formula	space group	case	functional	calculated energy band gap [eV]	measured
monoclinic La₃CuO₆	P2/m	(110) surface, 6.3-Å-thick slab	DFT-HSE06	2.56	-
SrSiV2O8	P-3	-	evGW@r2SCAN	6.50	-
Sc5GeTe5	C2/m	-	HISS	0.00	-
orthorhombic BaPtNiAl₅	Imm2	(100) surface, 4.1-Å-thick slab	DFT-HSE06	0.00	-
tetragonal TaMo₂MnRu₂	I4/mmm	-	HISS	0.00	-
orthorhombic La₅Sn₂Ge	Pbam	-	DFT-r2SCAN	0.00	-
α-B	-	(101̄1) surface, 12.0-Å-thick slab	DFT-r2SCAN	0.00	bulk B (β, R-3m): band gap 1.53 eV (direct)
tetragonal CaTiS₃	I4/mcm	-	GW (G0W0 from HSE06)	0.69	-